First-principles data

When TiNb2Mo in Fm-3m is calculated with DFT-PBEsol, the density of states within about 0.2 eV of the Fermi energy is 1.452 states/eV per atom and the average Fermi velocity is 4.568 10⁵ m/s. We ran DFT (r2SCAN) on Zr_Nb (4-fold site) in potassium triniobate (KNb3O8) in P2_1/m, no. 11 (on 1 of 12 sublattice sites) and found that its total spin magnetic moment of the cell is 1 Bohr magnetons and its largest local spin magnetic moment μ_spin is 0.185 Bohr magnetons.